| crystal | symmetry | theory | remark | result | experimental value |
|---|---|---|---|---|---|
| GdCrVO6 | Cc | r²SCAN+U | - | unsigned quadrupole coupling constant (QCC) of Cr 27.4 MHz; highest-frequency Cr NQR line 13.8 MHz; principal component of the electric field gradient at the vanadium site 4.44 ×10²¹ V/m²; asymmetry parameter of the electric field gradient at V 0.95; unsigned quadrupole coupling constant (QCC) of V 5.58 MHz; highest-frequency V NQR line 1.08 MHz | - |
| monoclinic Ni2(SeO3)(SeO4) | Cm | HSE06 | - | calculated smallest valence-to-conduction band separation at the same k-point 4.97 eV | - |
| tetragonal Co4Ni15Al | P4/mmm | r2SCAN | - | plasma frequency 5.04 eV; Fermi velocity v_F (rms) 3.34 ×10⁵ m/s; ρλ 9.33 ×10⁻¹⁶ Ω m²; lowest Drude plasma frequency 4.37 eV; maximum Drude plasma frequency 5.34 eV; best-axis ρλ 7.88 ×10⁻¹⁶ Ω m² | - |
| triclinic C4H7ONICl | P-1 | r²SCAN+rVV10 | - | distance between the nearest carbon and hydrogen atoms 1.08 Å; distance between the nearest carbon and oxygen atoms 1.26 Å; distance between the nearest carbon and nitrogen atoms 1.34 Å; distance between the nearest oxygen and iodine atoms 2.35 Å; distance between the nearest iodine and chlorine atoms 2.45 Å | - |
| tetragonal Pd12GaBi3 | P4/mmm | r2SCAN | - | V/N 17 Å³ per atom | - |
| monoclinic C2H6Ag2N12 | C2/c | r²SCAN+rVV10 | - | stiffness matrix element C46 -5.2 GPa | - |
| monoclinic Sc6Pt5Sn | P2/m | r2SCAN | - | absorptive part of the interband relative permittivity at 3 eV 6.8; absorptive part of the interband relative permittivity at 5 eV 15 | - |
| LiHoF4 | I41/a | r2SCAN | 4f levels left out | energy above the ground-state hull 0.0 meV atom⁻¹; density 5.88 g/cm3 | density = 5.72 g/cm³ (scheelite) |